According to rev-vdW-DF2, a (0 0 1) slab of cubic LuB12 (space group Fm-3m) (7.4 Å film) has a work function of 5.44 eV. Experimentally, LuB12 (phase not stated) has a work function of 4.3 eV (compact sample, effective value at 1900 K, thermionic emission).
According to PBEsol, a (1 0 0) slab of monoclinic CoNi4Cu5 (space group C2/m) (12.4 Å film) has a work function of 4.59 eV.
At the BEEF-vdW level, the (001) surface of FeCo4Ni7 (space group P-1) (18.0 Å film) shows a work function of 5.18 eV.
At the r2SCAN+SOC level, the (100) surface of BaAu3Si (space group I4mm) (9.3 Å film) shows a work function of 3.59 eV.
According to PBEsol, a (1 0 0) slab of tetragonal Ir2CoNi (space group I-4m2) (3.6 Å film) has a work function of 5.28 eV.
At the PBEsol level, a (1 0 1) slab of tetragonal Y2Sc4Sn3O2 (space group I4/mmm) (12.8 Å film) shows a work function of 2.95 eV.
At the PBEsol level, a (0 0 1) slab of η-AuSn4 (space group Ccce) (6.5 Å film) shows a work function of 4.06 eV.
According to r2SCAN, the (10-10) surface of Sc3Pd2Cu (space group P-3m1) (8.0 Å film) has a work function of 3.41 eV.